Calculated properties

We ran harmonic transition-state theory on rev-vdW-DF2 on HCOOH(ad) → COOH(ad) + H(ad) on Cp/Rh(111) (Cp precoverage 1.9 × 10¹⁴ cm⁻²) (1.57 nm² cell) (remark: this method missed its lab check on clean surfaces' barriers; any barrier to entering the layer is left out) and found that its log10 of the unblocked reaction probability per gas-surface encounter at 300 °C (no blocking by the layer) is -1.4.
We ran harmonic transition-state theory on rev-vdW-DF2 on the reaction Ru(acac)2(CO)2* → Ru(acac)2(CO)* + CO* on Al-terminated RuAl(100) precovered with 2.5 CH3 per nm² (1.61 nm² cell, acac: acetylacetonate) (remark: this method missed its lab check on clean surfaces' barriers; any barrier to entering the layer is left out; may be too fast, as any rise to the separated fragments isn't counted) and found that its log10 of the unblocked reaction probability per gas-surface encounter at 300 °C (no blocking by the layer) is 0.0.
We ran harmonic transition-state theory on RPBE//rev-vdW-DF2 on the reaction Mo(C6H6)2* → Mo(C6H6)* + C6H6* on Mo(321) precovered with 10.8 NH per nm² (1.67 nm² cell) (remark: a lower path may have been missed; may be too fast, as any rise to the separated fragments isn't counted) and found that its log10 of the unblocked reaction probability per gas-surface encounter at 300 °C (no blocking by the layer) is -27.4.
When the SiH₂CH₃–H bond-breaking step SiH₃CH₃* → SiH₂CH₃* + H* on Si-terminated t-MoSi₂(112) with 1.8 C₆H₆ nm⁻² preadsorbed (1.65 nm² cell) is calculated with harmonic transition-state theory on RPBE//rev-vdW-DF2 (remark: any barrier to entering the layer is left out), the log10 of the unblocked reaction probability per gas-surface encounter at 300 °C (no blocking by the layer) is -10.7.
When the reaction Al(CH3CH(CH2)CH3)3* → Al(CH3CH(CH2)CH3)2* + CH3CH(CH2)CH3* on Al-terminated θ-CuAl2(001) precovered with 1.6 Me-amd per nm² (1.83 nm² cell, Me-amd: N,N'-dimethylacetamidinate) is calculated with harmonic transition-state theory on RPBE//rev-vdW-DF2 (remark: may be too fast, as any rise to the separated fragments isn't counted), the log10 of the unblocked reaction probability per gas-surface encounter at 300 °C (no blocking by the layer) is -19.0.
When the reaction Rh(CH2CHCH2)(CO)2* → Rh(CH2CCH2)(CO)2* + H* on Si-terminated MnP-type RhSi(011) (axes b < a < c) precovered with 12.6 Si per nm² (1.58 nm² cell) is calculated with harmonic transition-state theory on optB88-vdW//rev-vdW-DF2 (remark: the same calculation in rev-vdW-DF2 missed its lab check on clean surfaces' barriers; the barrier may be too high, as the path starts above the reactants' lowest state; the search may have missed a lower arrangement of the layer; may be too fast, as any rise to the separated fragments isn't counted), the log10 of the reactive uptake coefficient per gas-surface collision at T = 300 °C is -4.0.
We ran harmonic transition-state theory on rev-vdW-DF2 on the fragmentation of surface-bound SiH₃N(CH₃)₂ into N(CH₃)₂ and SiH₃ adsorbates on Si-terminated CoSi₂(111) after preadsorption of 5.4 × 10¹⁴ Co atoms/cm² (1.12 nm² cell) (remark: this method missed its lab check on clean surfaces' barriers; may be too fast, as any rise to the separated fragments isn't counted) and found that its log10 of the reactive uptake coefficient per gas-surface collision at T = 300 °C is 0.0.
We ran harmonic transition-state theory on optB88-vdW//rev-vdW-DF2 on the reaction IrCp(CO)2* → Ir(cyclo[CCHCHCHCH])(CO)2* + H* on Ir(111) precovered with 5.6 NH per nm² (1.61 nm² cell) (remark: the same calculation in rev-vdW-DF2 missed its lab check on clean surfaces' barriers; the layer has a lower arrangement that the search missed; counts from the reactant's rearranged layer; the top may be too high, as its layer is in a higher form than the reactant's; the search may have missed a lower arrangement of the layer; may be too fast, as any rise to the separated fragments isn't counted) and found that its log10 of the unblocked reaction probability per gas-surface encounter at 300 °C (no blocking by the layer) is 0.0.
When the elementary step SiH₃Cl* → SiH₂Cl* + H* on CoSi(100) (Co/Si termination, Cl precoverage 8.5 nm⁻²) (1.17 nm² cell) is calculated with harmonic transition-state theory on r2SCAN+rVV10//rev-vdW-DF2 (remark: the same calculation in rev-vdW-DF2 missed its lab check on clean surfaces' barriers; the surface itself rearranges; the slab's lower magnetic state isn't used), the log10 of the unblocked reaction probability per gas-surface encounter at 300 °C (no blocking by the layer) is -7.7.
We ran harmonic transition-state theory on r2SCAN+rVV10//rev-vdW-DF2 on the decomposition of SiH₂Cl₂* to SiH₂Cl* + Cl* over silicon-terminated tetragonal WSi₂(112) with preadsorbed tungsten (18.5 atoms/nm²) (1.24 nm² cell) (remark: the same calculation in rev-vdW-DF2 missed its lab check on clean surfaces' barriers; the layer is metastable; only an estimate, as no saddle converged; further bonds break past the saddle) and found that its log10 of the reactive uptake coefficient per gas-surface collision at T = 300 °C is 0.0.
We ran harmonic transition-state theory on RPBE//rev-vdW-DF2 on the surface reaction Al(CH₃)₂Cl_ad → Al(CH₃)₂_ad + Cl_ad on Al-terminated Al₃Ta(110) in the presence of 5.7 coadsorbed I per nm² (1.4 nm² cell) (remark: the layer rearranges into a higher form than its reference, and a lower one may exist; any barrier to entering the layer is left out; may be too fast, as any rise to the separated fragments isn't counted) and found that its log10 of the unblocked reaction probability per gas-surface encounter at 300 °C (no blocking by the layer) is -11.7.
When the reaction Ru(chd)(CO)3* → Ru(chd)(CO)2* + CO* on Ru(10-15) precovered with 11.8 H per nm² (1.69 nm² cell, chd: 1,3-cyclohexadiene) is calculated with harmonic transition-state theory on rev-vdW-DF2 (remark: this method missed its lab check on clean surfaces' barriers; no saddle, as the path falls straight to the products; may be too fast, as any rise to the separated fragments isn't counted), the log10 of the unblocked reaction probability per gas-surface encounter at 300 °C (no blocking by the layer) is 0.0.
We ran harmonic transition-state theory on rev-vdW-DF2 on the reaction Al(CH3)2Cl* → Al(CH3)2* + Cl* on Al-terminated γ-TiAl(110) precovered with 6.6 I per nm² (1.37 nm² cell) (remark: this method missed its lab check on clean surfaces' barriers; the surface itself rearranges; the layer rearranges into a higher form than its reference, and a lower one may exist; may include a further rebuilding of the surface; any barrier to entering the layer is left out; may be too fast, as any rise to the separated fragments isn't counted) and found that its log10 of the unblocked reaction probability per gas-surface encounter at 300 °C (no blocking by the layer) is -4.5.
When the reaction SiHCl3* → SiHCl2* + Cl* on Si-terminated NbSi2(10-12) precovered with 9.1 Cl per nm² (1.53 nm² cell) is calculated with harmonic transition-state theory on RPBE//rev-vdW-DF2 (remark: the layer has a lower arrangement that the search missed; the surface itself rearranges; counts from the reactant's rearranged layer; the top may be too high, as its layer is in a higher form than the reactant's; the search may have missed a lower arrangement of the layer; may include a further rebuilding of the surface), the log10 of the unblocked reaction probability per gas-surface encounter at 300 °C (no blocking by the layer) is -36.7.
When the surface step SiCl₃N(C(CH₃)(NCH₃))(CH₃)* → SiCl₂N(C(CH₃)(NCH₃))(CH₃)* + Cl* on the Ni/Si-terminated NiSi(010) surface (axes b < a < c) is calculated with harmonic transition-state theory on RPBE//rev-vdW-DF2 (remark: may include a sideways shift of the top layer, which this method favours; the saddle is mainly another motion than the bond's breaking), the log10 of the reactive uptake coefficient per gas-surface collision at T = 300 °C is -16.6.
When the dissociation RuF₅* → RuF₄* + F* on the mixed Ru/Si-terminated RuSi(110) surface (CsCl structure) precovered with 3.1 N(CH₃)₂ per nm² (0.97 nm² cell) is calculated with harmonic transition-state theory on RPBE//rev-vdW-DF2 (remark: the saddle has no imaginary mode on a rigid slab; may be too fast, as any rise to the separated fragments isn't counted), the log10 of the unblocked reaction probability per gas-surface encounter at 300 °C (no blocking by the layer) is 0.0.